Simulation summary

Compound & Symmetry & Case & Functional & Remark & Result \\
\hline
(010) surface of NiSi (indexed in Pnma with b as the shortest axis), initially clean, following adsorption of 0.9 bromine atoms per nm² & - & reaction 1/2 Br2(g) → Br(surface), 1.13 nm² surface cell & r²SCAN+rVV10 & not checked against measurements; the starting surface has a lower form & mean reaction energy (from zero up to this coverage) -2.24 eV \\
bare ruthenium(0001) & - & reaction HfCp(NMe2)3 → C11H22HfN3* + H* (by C-H scission; HfCp(NMe2)3 = (cyclopentadienyl)tris(dimethylamido)hafnium) at a full inhibitor layer of ethanol (bound by EtOH → C2H5O* + ½ H2; 5.7 per nm²), 10 Pa gas pressure, 1.57 nm² cell & transition-state theory on r²SCAN+rVV10 & not checked against measurements; an unconfirmed saddle; the inhibitors move aside, over an unknown barrier; with estimated vibrations & Arrhenius activation energy of the reaction from the adsorbed state (250 °C) 1.34 eV; log10 of the prefactor of the reaction from the adsorbed state in s⁻¹ (250 °C) 8.4; log10 of the rate constant of the reaction from the adsorbed state in s⁻¹ (250 °C) -4.6; log10 of the reaction probability per collision (250 °C) -18.6 \\
protolytic cleavage of a ligand from MoCl$_4$ by (CH$_3$)$_3$CNH$_2$ yielding Mo((CH$_3$)$_3$CNH)Cl$_3$ and HCl in the gas phase & - & - & PW6B95-D3(BJ)//ωB97X-D3(BJ) & the same calculation in ωB97M-V missed its lab check on activation energies & activation enthalpy at 298 K (from separated reactants, triplet path) 32.3 kJ/mol \\
beta-trisilicon tetranitride & - & Si interstitial, charge -1, spin 1/2, about Cs symmetry, nucleus: Si with 4 N at 1.83 to 1.84 Å and 1 Si at 2.28 Å, 2.28 Å from the atom with the most spin & PBEsol on HSE06 geometries & the isotropic part lacks core polarization & isotropic ²⁹Si hyperfine coupling a 21.0 MHz; axial ²⁹Si hyperfine coupling b (A∥ = a + 2b) 0.51 MHz \\
amorphous InGaZnO$_4$ quenched at 270 K/ps & - & Ga atom (bonded to 4 O; 3.28 Å from the defect) at interstitial H (charge -1; as a hydroxyl; nearest metals Ga at 2.5 Å, Zn at 2.6 Å, Ga at 2.6 Å, In at 2.8 Å and Ga at 3.0 Å) & LAK on r²SCAN geometries & such values missed their lab check; a learned potential made the glass; metals trap two of the electrons, and in HSE06 such forms are almost never as stable as charge +1; includes a lasting rearrangement of the glass & quadrupole coupling C_Q of ⁷¹Ga 15.9 MHz \\
CH$_3$OH* → CH$_3$* + OH* on the Mo/N-terminated β-Mo$_2$N(001) surface & - & - & RPBE//rev-vdW-DF2 & not checked against measurements & reaction energy (each species adsorbed separately) -0.76 eV \\
hexagonal InAs (indium monoarsenide) & No. 186 & cubic stacking band of 4 layers on (0001), interface pair recurring every 57 Å & TASK on r²SCAN geometries & not checked against measurements; a shift away from the gap comes only from the repetition & calculated band gap narrowing 0.023 eV; valence band edge relative to the perfect crystal's -0.004 eV; conduction band edge relative to the perfect crystal's -0.027 eV \\
amorphous 1:2:1 indium-gallium-zinc oxide & - & O atom (bonded to 2 In and 1 Ga; 3.70 Å from the defect) at an O vacancy (charge +2; the missing O was bonded to 2 In and 1 Ga; nearest metals In at 2.4 Å, Ga at 2.6 Å, Ga at 2.8 Å, In at 3.0 Å and Ga at 3.2 Å) & r²SCAN & such values missed their lab check; a learned potential made the glass & quadrupole coupling C_Q of ¹⁷O 4.19 MHz; field-gradient asymmetry η 0.35 \\
4H-SiC & P63mc & B on C's site, 4H polytype, charge +1, spin 1, on the quasi-cubic site of C, about Cs symmetry & r²SCAN on HSE06 geometries & the ground state is unsure & net spin on all the B atoms 0.50 electrons; net spin on all the C atoms 1.22 electrons; net spin on all the Si atoms 0.29 electrons \\
amorphous Al2O3 & - & reaction Al-O + CH3OH → Al-OCH3 + H-O of one molecule with one Al-O bond, at one 2.08 Å bond picked for a low transition state, with the attacked Al bonded to 5 O, and the leaving O to 3 Al at angles of 88° and 125° to the bond & PBE0-D3(BJ) on r²SCAN+rVV10 geometries & the same calculation in r2SCAN+rVV10 missed its lab check on reaction energies; a learned potential made the glass; other bonds change too; the search is unsure in glasses with a metal; the attacked bond doesn't fully break & reaction energy (from the free gas and the empty glass, negative if favourable) 0.52 eV \\
cubic BN (boron nitride) & No. 216 & C at the B position adjacent to C at the B position, charge +1, Cs symmetry, atom: the defect's C with the longer distance to its nearest N, with 3 N as neighbours & r²SCAN & - & on-site force constant (stiffest axis, with all other atoms held) 45.3 eV/Å²; on-site force constant (middle axis, with all other atoms held) 44.6 eV/Å²; on-site force constant (softest axis, with all other atoms held) 18.4 eV/Å² \\
gaseous ReO(NMe2)⁺ & - & quartet, cation of: (dimethylamido)oxorhenium & ωB97X-D3(BJ) & - & zero-point energy 2.331 eV \\
gas-phase H$_2$ activation by CuCl through oxidative addition to yield CuH$_2$Cl & - & - & ωB97M-V//ωB97X-D3(BJ) & this method missed its lab check on activation energies & activation enthalpy at 298 K (from separated reactants, triplet path) 334.2 kJ/mol \\
bare wurtzite ZnO(10-10) & - & ligand transfer O* + NbCl5 → O-NbCl4* + Cl*, which hands Cl to a top Zn atom (originally bonded to 3 O), 1.34 nm² cell & rev-vdW-DF2//r²SCAN+rVV10 & not checked against measurements; a higher saddle may lie on the way & activation barrier (from the adsorbed state) 0.20 eV; transition-state energy (relative to the separated reactants) -3.14 eV; reverse barrier 0.37 eV \\
bare (110) face of RuAl & - & surface Al atom (bonded to 6 Ru and Al, and to 2 F of the adsorbate; 0.2 Å above the adsorbate-free surface's top heavy atom) beside reacted WF6 (split into F4W (on Al and Ru) and 2 × F (on Al and Ru)), adsorbed at a surface density of 1.00 × 10¹⁴ per cm² & r²SCAN+rVV10 & other products may be lower & shortest bond length Al-Ru 2.55 Å; longest bond length Al-Ru 2.78 Å; bond length Al-Al 2.87 Å; shortest bond length Al-F (to the adsorbate) 1.77 Å; longest bond length Al-F (to the adsorbate) 2.00 Å \\
tetragonal WSi$_2$ (tungsten silicide) & No. 139 & freestanding 1.14 nm thick membrane with (110) surface orientation, made, 5 monolayers & RPBE on rescaled r²SCAN geometries & not checked against measurements & excess energy over the bulk crystal (0 K) 0.321 eV/atom; excess energy per nominal surface area (0 K) 2.13 J/m² \\